First-principles data

HSE06 on r²SCAN geometries run on a-InGaO (In:Ga = 1:1), O atom (bonded to 1 In and 2 Ga at 1.83 to 2.11 Å), no defects, quench #4 (remark: such values missed their lab check; a learned potential made the glass) finished: C_Q(¹⁷O) = 3.15 MHz
PBEsol on HSE06 geometries run on GaN, Na dopant on a Ga site, charge -1, spin 1/2, about Cs symmetry, nucleus: Ga with 4 N at 1.93 to 1.94 Å, 1.94 Å from the atom with the most spin, mean of 2 alike (remark: the isotropic part lacks core polarization) finished: ⁶⁹Ga isotropic hyperfine coupling = -66.3 MHz, ⁶⁹Ga anisotropic hyperfine parameter b (A∥ = a + 2b) = 1.69 MHz
LDA run on zinc blende Al0.83Sc0.17N with Ga on 8.33% of the cation sites, stress-free, one quasi-random Al36Sc8Ga4N48 cell finished: a = 4.428 angstrom
HSE run on ordered Hf0.5Zr0.5O2 [Pc], H interstitial next to a F dopant on an O site, polar orthorhombic phase, Hf and Zr in alternate (001) planes, charge +1, spin 1/2, on the O site with 1 Hf and 2 Zr at a mean 2.11 Å, about C1 symmetry, nucleus: Zr with 6 O at 2.10 to 2.40 Å and 1 F at 2.20 Å, with the most spin (remark: hardly checked against measurements for such a metal; this charge is never the stable one; much of the isotropic part may be the PAW potential's error; the isotropic part is numerically unsure by about 3 MHz; the orbital term is left out, and may be large; the isotropic part lacks core polarization) finished: A(⁹¹Zr) principal value (smallest in magnitude) = 55.5 MHz, zirconium-91 principal hyperfine coupling (intermediate in magnitude) = 83.8 MHz, largest-magnitude principal value of the ⁹¹Zr hyperfine tensor = 106 MHz